According to rev-vdW-DF2, a bilayer of GaSe-type GaInSe2 (Se-In-Ga-Se from the bottom) on ZrSe2 midway between AbC AbbA and AbC BccB stacking (stacking listed bottom to top, anions in uppercase, layers strained to a common in-plane lattice constant) (remark: not checked against measurements; sensitive to the choice of valence shells) has an energy relative to AbC AbbA stacking of 23.27 meV per unit cell and a vertical distance between the nearest atomic planes of adjacent layers of 3.170 Å.

According to optB86b-vdW, a parallel bilayer of GaSe-type InS on ZrSe2 in AbC BccB stacking (stacking listed bottom to top, anions in uppercase, layers strained to a common in-plane lattice constant) (remark: not checked against measurements; sensitive to the choice of valence shells) has an energy relative to AbC AbbA stacking of 20.50 meV per unit cell and a vertical distance between the nearest atomic planes of adjacent layers of 3.082 Å.

At the r²SCAN+rVV10 level, a bilayer of GaSe-type Ga2SSe (S-Ga-Ga-Se from the bottom) on ZrS2 with its upper layer shifted 5/6 of the cell's long diagonal from AbC CaaC stacking (sites lettered bottom to top, anions in capitals, strained to a common lattice, AbC AbbA at 1/3) (remark: not checked against measurements) shows an energy relative to AbC AbbA stacking of 48.30 meV per unit cell, a vertical distance between the nearest atomic planes of adjacent layers of 3.441 Å and an electrostatic potential difference (vacuum above minus vacuum below) of 305.8 mV.